Within the study of a defect (r2SCAN, against HSE06's band edges), a Co dopant on a B site (CoB) in AgHg<sub>2</sub>BS<sub>4</sub> [Pmn2<sub>1</sub>, #31] is found to have a defect formation energy E<sub>f</sub> (E<sub>F</sub> at midgap, most favorable chemical potentials) of 0.98 eV and a defect formation energy E<sub>f</sub> (most stable site, E<sub>F</sub> at mid-gap, growth conditions favoring the defect) of 0.98 eV.
Within the study of a defect (r2SCAN, against HSE06's band edges), an interstitial Co atom (Co<sub>i</sub>) in Zr<sub>5</sub>Ti<sub>7</sub>O<sub>24</sub> [Pc, #7] is found to have a defect formation energy E<sub>f</sub> (E<sub>F</sub> at midgap, most favorable chemical potentials) of -0.35 eV and an energy to form the interstitial from its elemental reservoir at a mid-gap Fermi level of -0.35 eV.
Within the study of a defect (r2SCAN+rVV10, against HSE06's band edges), an Ag dopant on a Mg site (AgMg) in MgHgSeS [R3m, #160] is found to have a defect formation energy E<sub>f</sub> (E<sub>F</sub> at midgap, most favorable chemical potentials) of -0.07 eV.
Within the study of a defect (r2SCAN, against HSE06's band edges, with one trapped carrier's self-interaction removed), Na on Pb's site in PbZrO3 [Pbam] is found to have a defect formation energy E<sub>f</sub> (E<sub>F</sub> at midgap, most favorable chemical potentials) of -0.35 eV.
An interstitial H atom (H<sub>i</sub>) in ordered ZnSe<sub>0.75</sub>S<sub>0.25</sub> [R3m, #160] was studied in the study of a defect (r2SCAN, against HSE06's band edges), where its defect formation energy E<sub>f</sub> (E<sub>F</sub> at midgap, most favorable chemical potentials) equals 2.01 eV.
Within the study of a defect (r2SCAN, against HSE06's band edges), an interstitial Zn atom (Zn<sub>i</sub>) in Y<sub>3</sub>BiO<sub>6</sub> [R-3, #148] is found to have a defect formation energy E<sub>f</sub> (E<sub>F</sub> at midgap, most favorable chemical potentials) of 2.86 eV and an energy to form the interstitial from its elemental reservoir at a mid-gap Fermi level of 1.79 eV.
A N dopant on a F site (NF) in C<sub>6</sub>O<sub>2</sub>F<sub>4</sub> [P2<sub>1</sub>/c, #14] was studied in the study of a defect (r2SCAN+rVV10, against HSE06's band edges), where its defect formation energy E<sub>f</sub> (E<sub>F</sub> at midgap, most favorable chemical potentials) equals 2.87 eV.
Within the study of a defect (r2SCAN, against HSE06's band edges, with one trapped carrier's self-interaction removed), a Li dopant on a Mg site (LiMg) in Bi<sub>2</sub>Mg<sub>4</sub>O<sub>9</sub> [P-3c1, #165] is found to have a defect formation energy E<sub>f</sub> (E<sub>F</sub> at midgap, most favorable chemical potentials) of 1.35 eV.
Within the study of a defect (r2SCAN+rVV10, against HSE06's band edges), an interstitial O atom (O<sub>i</sub>) in Bi<sub>3</sub>SbTe<sub>6</sub> [P2<sub>1</sub>/m, #11] is found to have a defect formation energy E<sub>f</sub> (E<sub>F</sub> at midgap, most favorable chemical potentials) of 0.94 eV and an energy to form the interstitial from its elemental reservoir at a mid-gap Fermi level of -1.26 eV.
Ge on Te's site in SrTe3O8 [P42/m] was studied in the study of a defect (r2SCAN, against HSE06's band edges, with one trapped carrier's self-interaction removed), where its defect formation energy E<sub>f</sub> (E<sub>F</sub> at midgap, most favorable chemical potentials) equals 1.82 eV.
An interstitial Ni atom (Ni<sub>i</sub>) in wurtzite GaN was studied in the study of a defect (r2SCAN, against HSE06's band edges), where its defect formation energy E<sub>f</sub> (E<sub>F</sub> at midgap, most favorable chemical potentials) equals 4.96 eV and its energy to form the interstitial from its elemental reservoir at a mid-gap Fermi level equals 4.31 eV.
Within the study of a defect (r2SCAN, against HSE06's band edges), an interstitial F atom (F<sub>i</sub>) in wurtzite SiC is found to have a defect formation energy E<sub>f</sub> (E<sub>F</sub> at midgap, most favorable chemical potentials) of 5.18 eV and an energy to form the interstitial from its elemental reservoir at a mid-gap Fermi level of 1.10 eV.
An interstitial C atom (C<sub>i</sub>) in zinc-blende InSb [F-43m, #216] was studied in the study of a defect (r2SCAN, against HSE06's band edges), where its defect formation energy E<sub>f</sub> (E<sub>F</sub> at midgap, most favorable chemical potentials) equals 4.64 eV and its energy to form the interstitial from its elemental reservoir at a mid-gap Fermi level equals 4.64 eV.
An interstitial H atom (H<sub>i</sub>) in Cu<sub>2</sub>CdGeTe<sub>2</sub>S<sub>2</sub> [C2, #5] was studied in the study of a defect (r2SCAN, against HSE06's band edges), where its defect formation energy E<sub>f</sub> (E<sub>F</sub> at midgap, most favorable chemical potentials) equals 1.57 eV.
An interstitial B atom (B<sub>i</sub>) in BaSn<sub>3</sub>O<sub>4</sub> [P-62c, #190] was studied in the study of a defect (r2SCAN, against HSE06's band edges), where its defect formation energy E<sub>f</sub> (E<sub>F</sub> at midgap, most favorable chemical potentials) equals 3.59 eV and its energy to form the interstitial from its elemental reservoir at a mid-gap Fermi level equals 0.90 eV.
Within the study of a defect (r2SCAN, against HSE06's band edges), a Cr dopant on a P site (CrP) in wurtzite-derived Mg<sub>2</sub>PN<sub>3</sub> is found to have a defect formation energy E<sub>f</sub> (E<sub>F</sub> at midgap, most favorable chemical potentials) of 0.50 eV.
Within the study of a defect (r2SCAN, against HSE06's band edges), a Ni dopant on a Si site (NiSi) in 9R-BaSiO<sub>3</sub> is found to have a defect formation energy E<sub>f</sub> (E<sub>F</sub> at midgap, most favorable chemical potentials) of -3.22 eV.
An interstitial Fe atom (Fe<sub>i</sub>) in PbSnTe<sub>2</sub> [R-3m, #166] was studied in the study of a defect (r2SCAN+rVV10, against HSE06's band edges), where its defect formation energy E<sub>f</sub> (E<sub>F</sub> at midgap, most favorable chemical potentials) equals 1.78 eV and its energy to form the interstitial from its elemental reservoir at a mid-gap Fermi level equals 1.78 eV.
An interstitial Li atom (Li<sub>i</sub>) in Sr<sub>5</sub>Ga<sub>6</sub>O<sub>14</sub> [P2<sub>1</sub>/c, #14] was studied in the study of a defect (r2SCAN, against HSE06's band edges), where its defect formation energy E<sub>f</sub> (E<sub>F</sub> at midgap, most favorable chemical potentials) equals -0.21 eV and its energy to form the interstitial from its elemental reservoir at a mid-gap Fermi level equals -1.48 eV.
Within the study of a defect (r2SCAN, against HSE06's band edges), an interstitial C atom (C<sub>i</sub>) in A-type Dy<sub>2</sub>O<sub>3</sub> is found to have a defect formation energy E<sub>f</sub> (E<sub>F</sub> at midgap, most favorable chemical potentials) of 5.11 eV and an energy to form the interstitial from its elemental reservoir at a mid-gap Fermi level of 5.11 eV.
A Bi self-interstitial (Bi<sub>i</sub>) in BiNbO<sub>4</sub> [P-1, #2] was studied in the study of a defect (r2SCAN, against HSE06's band edges), where its defect formation energy E<sub>f</sub> (E<sub>F</sub> at midgap, most favorable chemical potentials) equals 2.51 eV and its energy to form the interstitial from its elemental reservoir at a mid-gap Fermi level equals 2.51 eV.
An interstitial Zn atom (Zn<sub>i</sub>) in Ba<sub>5</sub>Bi<sub>5</sub>O<sub>13</sub> [C2, #5] was studied in the study of a defect (r2SCAN, against HSE06's band edges), where its defect formation energy E<sub>f</sub> (E<sub>F</sub> at midgap, most favorable chemical potentials) equals 1.83 eV and its energy to form the interstitial from its elemental reservoir at a mid-gap Fermi level equals -0.31 eV.
An interstitial Cu atom (Cu<sub>i</sub>) in FeGeSi<sub>30</sub> [P1, #1] was studied in the study of a defect (r2SCAN, against HSE06's band edges), where its defect formation energy E<sub>f</sub> (E<sub>F</sub> at midgap, most favorable chemical potentials) equals 0.88 eV and its energy to form the interstitial from its elemental reservoir at a mid-gap Fermi level equals 0.77 eV.
Within the study of a defect (r2SCAN, against HSE06's band edges, with one trapped carrier's self-interaction removed), a Sb dopant on a S site (SbS) in Zn<sub>3</sub>BeS<sub>4</sub> [R3m, #160] is found to have a defect formation energy E<sub>f</sub> (E<sub>F</sub> at midgap, most favorable chemical potentials) of 1.34 eV.